Computed values

compound; space group; functional; remark; alloy formation enthalpy from the P42/mmc parent compounds CuO and NiO [meV/atom]
CuNiO2; I4122; rev-vdW-DF2; doubtful: it includes the strain energy of another functional's geometry; 5.864
CuNi3O4; Fmmm; RPA@r2SCAN; -; -11.69